DFT results

tetragonal SrMg2Sn in #129 by r²SCAN -> bare Drude plasma energy 3.16 eV, minimum Drude plasma frequency over polarization directions 0.82 eV, energy of the lowest-lying plasmon 11.19 eV, fraction of incident sunlight absorbed by an opaque specimen 48 %, fraction of daylight transmitted by a 10-nm-thick film 17 %, width of the hyperbolic region 0.29 eV
tetragonal DyIr2Si2 in #139 by r²SCAN -> bare Drude plasma energy 4.51 eV, minimum Drude plasma frequency over polarization directions 3.90 eV, fraction of incident sunlight absorbed by an opaque specimen 47 %, fraction of daylight transmitted by a 10-nm-thick film 32 %, absorptive part ε2 of the interband dielectric function averaged from 800 to 2500 nm 23
tetragonal Ta4Nb3Rh in #123 by r²SCAN -> bare Drude plasma energy 5.88 eV, minimum Drude plasma frequency over polarization directions 4.46 eV, energy of the lowest-lying plasmon 21.82 eV, LSPR quality factor −ε′/ε″ (λ = 633 nm) 0.58, fraction of incident sunlight absorbed by an opaque specimen 32 %, fraction of daylight transmitted by a 10-nm-thick film 24 %
hexagonal ScTiIr in #189 by r²SCAN -> bare Drude plasma energy 2.49 eV, minimum Drude plasma frequency over polarization directions 2.01 eV, energy of the lowest-lying plasmon 12.20 eV, fraction of incident sunlight absorbed by an opaque specimen 50 %, fraction of daylight transmitted by a 10-nm-thick film 28 %, width of the hyperbolic region 0.00 eV
Rh6PtZn in C2/m by r²SCAN -> bare Drude plasma energy 3.61 eV, minimum Drude plasma frequency over polarization directions 3.24 eV, LSPR quality factor −ε′/ε″ (λ = 633 nm) 1.0, fraction of incident sunlight absorbed by an opaque specimen 21 %, fraction of daylight transmitted by a 10-nm-thick film 12 %, width of the hyperbolic region 0.00 eV
BaCaPd2Zn2 in P-3m1 by r²SCAN -> bare Drude plasma energy 4.19 eV, minimum Drude plasma frequency over polarization directions 1.94 eV, energy of the lowest-lying plasmon 6.65 eV, LSPR quality factor −ε′/ε″ (λ = 633 nm) 0.51, fraction of incident sunlight absorbed by an opaque specimen 39 %, fraction of daylight transmitted by a 10-nm-thick film 36 %
Pt2CuAu in C2/m by r²SCAN -> bare Drude plasma energy 6.67 eV, minimum Drude plasma frequency over polarization directions 5.58 eV, LSPR quality factor −ε′/ε″ (λ = 633 nm) 0.62, fraction of incident sunlight absorbed by an opaque specimen 29 %, fraction of daylight transmitted by a 10-nm-thick film 24 %, width of the hyperbolic region 0.00 eV
tetragonal La4Y3Mg in #123 by r²SCAN -> bare Drude plasma energy 2.74 eV, minimum Drude plasma frequency over polarization directions 1.28 eV, energy of the lowest-lying plasmon 10.42 eV, LSPR quality factor −ε′/ε″ (λ = 633 nm) 0.30, fraction of incident sunlight absorbed by an opaque specimen 39 %, fraction of daylight transmitted by a 10-nm-thick film 24 %
monoclinic Nb6VW2 in #12 by r²SCAN -> bare Drude plasma energy 6.31 eV, minimum Drude plasma frequency over polarization directions 5.51 eV, energy of the lowest-lying plasmon 10.70 eV, LSPR quality factor −ε′/ε″ (λ = 633 nm) 0.14, fraction of incident sunlight absorbed by an opaque specimen 32 %, fraction of daylight transmitted by a 10-nm-thick film 18 %
Sc4PdCu2Zn in R-3m by r²SCAN -> bare Drude plasma energy 4.55 eV, minimum Drude plasma frequency over polarization directions 4.18 eV, energy of the lowest-lying plasmon 13.25 eV, LSPR quality factor −ε′/ε″ (λ = 633 nm) 0.28, fraction of incident sunlight absorbed by an opaque specimen 41 %, fraction of daylight transmitted by a 10-nm-thick film 47 %
orthorhombic Sc6Ru5In in #71 by r²SCAN -> bare Drude plasma energy 4.10 eV, minimum Drude plasma frequency over polarization directions 3.76 eV, energy of the lowest-lying plasmon 11.56 eV, LSPR quality factor −ε′/ε″ (λ = 633 nm) 0.07, fraction of incident sunlight absorbed by an opaque specimen 42 %, fraction of daylight transmitted by a 10-nm-thick film 33 %
spinel CuV2S4 by r²SCAN -> bare Drude plasma energy 1.16 eV, fraction of incident sunlight absorbed by an opaque specimen 65 %, fraction of daylight transmitted by a 10-nm-thick film 45 %, absorptive part ε2 of the interband dielectric function averaged from 800 to 2500 nm 10